Calculated properties

When MoO$_2$I$_2$* → MoO$_2$I* + I* on Mo(321) precovered with 5.4 Al/nm² (simulation cell of 1.11 nm² in the surface plane) is calculated with RPBE//rev-vdW-DF2 (remark: it may split as it lands), the transition-state energy relative to the adsorbed reactant is 0.33 eV.